formula; space group; method; remark; result
Ga4PAsSb2; I-4; DFT (LDA); -; orientationally averaged effective hole mass (harmonic average) 0.085 m0
Mn2GeSe4; Cmmm; AM05; not the ground state; "electronic DOS in a window of about ±0.2 eV centered on the Fermi energy 0.365 states/eV per atom; maximum atom-resolved spin moment 4.070 μ_B"